Relaxed structures from a DFT study of Co on Zn's site in MgZnSe2 (P-4m2)

They can include metastable forms and reference structures, such as a clean host or a free molecule. Learned potentials proposed many of the starting structures, and made any amorphous part.

A periodic cell (CoMg12Se24Zn11, charge -3), relaxed in DD-RSH-CAM:
48
Lattice="-4.0806 -8.1612 -5.8158 4.0806 -8.1612 5.8158 -8.1612 4.0806 5.8158" pbc="T T T"
Mg -4.08 -8.146 -5.787
Zn -6.085 -6.114 -2.96
Zn -2.048 -10.212 -2.887
Co -2.056 -6.075 -2.809
Se -2.035 -12.263 -1.485
Se -2.039 -8.194 -1.524
Se -6.137 -8.146 -1.515
Se -6.155 -4.091 -1.507
Se -2.04 -3.999 -1.469
Mg -4.065 -8.168 -0.053
Mg 0.006 -12.266 0.039
Mg -8.179 -4.073 0.017
Mg -4.091 -4.075 -0.04
Se 0.036 -14.294 1.502
Se -4.095 -10.193 1.474
Se 0.001 -10.183 1.495
Se -8.193 -6.147 1.485
Se -4.097 -6.126 1.452
Se -0.018 -6.125 1.465
Se -8.229 -2.065 1.502
Se -0.002 -2.054 1.499
Se -4.098 -2.041 1.471
Zn -6.174 -2.046 2.83
Zn -6.119 -10.197 2.916
Zn -2.055 -10.205 2.9
Zn 2.026 -10.172 2.926
Zn -6.134 -6.119 2.886
Zn -2.061 -6.133 2.882
Zn -2.053 -2.033 2.899
Se -6.135 -12.251 4.316
Se -2.082 -8.162 4.327
Se -6.131 -8.149 4.32
Se 2.037 -8.128 4.326
Se -6.123 -4.07 4.288
Se -2.06 -4.087 4.306
Se -6.129 -0.019 4.286
Mg -0.029 -8.154 5.802
Mg -8.181 -4.09 5.772
Mg -4.101 -4.073 5.803
Mg -0.021 -4.081 5.805
Mg -8.163 0.011 5.792
Mg -4.096 -0.009 5.791
Mg -4.108 -8.199 5.854
Se -4.105 -6.109 7.305
Se -0.012 -6.118 7.303
Se -4.085 -2.036 7.311
Zn -2.065 -6.124 8.724
Zn -6.141 -2.033 8.685

A periodic cell (CoMg12Se24Zn11, charge -3, net moment 2 μB), relaxed in DD-RSH-CAM with forces of up to 0.12 eV/Å left:
48
Lattice="-4.0806 -8.1612 -5.8158 4.0806 -8.1612 5.8158 -8.1612 4.0806 5.8158" pbc="T T T"
Mg -4.076 -8.157 -5.802
Zn -2.044 -10.152 -2.857
Zn -6.144 -6.117 -2.917
Se -2.036 -12.238 -1.496
Se -6.133 -8.152 -1.489
Se -2.018 -8.137 -1.489
Se -6.133 -4.089 -1.493
Se -2.013 -4.099 -1.492
Mg 0.004 -12.239 0.014
Mg -8.169 -8.154 0.01
Mg -4.052 -8.159 -0.038
Mg -8.155 -4.058 0.031
Mg -4.049 -4.087 -0.044
Se -0.084 -14.279 1.453
Se -4.073 -10.191 1.483
Se 0.02 -10.191 1.505
Se -8.183 -6.122 1.511
Se -4.095 -6.122 1.472
Se 0.001 -6.116 1.497
Se -4.05 -2.052 1.474
Se -8.129 -2.046 1.508
Se 0.015 -2.045 1.507
Co -10.253 -2.039 2.8
Zn -6.104 -10.198 2.919
Zn -2.033 -10.206 2.912
Zn -6.124 -6.121 2.913
Zn -2.057 -6.125 2.897
Zn 2.035 -6.118 2.901
Zn -6.106 -2.046 2.876
Zn -2.029 -2.035 2.92
Zn 2.038 -10.245 2.957
Se -6.113 -12.239 4.333
Se -6.113 -8.16 4.334
Se -2.056 -8.157 4.326
Se 2.046 -8.161 4.319
Se -6.107 -4.074 4.314
Se -2.054 -4.084 4.328
Se -6.107 -0.012 4.311
Mg -0.007 -8.164 5.806
Mg -8.162 -4.077 5.801
Mg -4.09 -4.08 5.83
Mg -0.006 -4.074 5.809
Mg -8.16 0.004 5.8
Mg -4.079 -8.191 5.852
Se -4.098 -6.119 7.324
Se -0.028 -6.119 7.298
Se -4.08 -2.035 7.324
Zn -2.057 -6.121 8.743
